First-principles data

| Formula | System | Functional | Remark | Result |
|---|---|---|---|---|
| densified vitreous SiO₂ | one He atom, at one cell's bottleneck, in a ring of 6 Si and 6 O atoms, centred 1.85 Å from the nearest atom of the undisturbed glass, closest contact He to O 2.13 Å | r2SCAN on r2SCAN+rVV10 geometries | not checked against measurements; the glass is a bond-switching model | activation energy for permeation, from the gas phase to the top of the easiest path through the glass 0.74 eV; bottleneck energy of the easiest diffusion path through the glass, relative to the most stable site 0.68 eV |
| porous OSG (SiCOH) network of composition Si₂₇C₁₈O₄₅H₅₄ with three Si atoms for every two methyl groups | one H2 molecule | r2SCAN+rVV10 | not checked against measurements; the glass is a bond-switching model; in some cells a lower path may be missing, or the gas only turns or shifts at the saddle, or the top is approximate, as no saddle converged, or one of the path's saddles is unconfirmed, so the barrier may be too low | median permeation activation energy EP (5 cells, maximum along the most favorable pathway through the glass, measured from the free gas) -0.04 eV; activation energy for permeation with ZPE correction (peak of the most favourable route through the glass, measured from the free gas, median across 5 cells) -0.01 eV; median Ea for diffusion (highest transition state on the easiest route through the glass vs. the most stable site, n = 5 cells) 0.06 eV; zero-point-corrected migration barrier (maximum along the most favorable pathway through the glass, referenced to the deepest site, median of 5 simulation cells) 0.03 eV |